an In₅P₂As₃(112̄0) slab in R3m, #160 (4.2-Å-thick slab) was studied in PET-MAD-S 1.6 (machine-learned potential), where its surface energy equals 0.52 J/m2.